DFT results

Compound, Space group, System, Method, Result
Hf2CuGe, P2_1/m, "(100) surface plane, film 9.9 angstroms in thickness", DFT-r2SCAN, workfunction 3.44 eV
Be12Pd, I4/mmm, "neutral Pd vacancy, 52-atom cell, Be-rich", r2SCAN+SOC, energy of formation 2.98 eV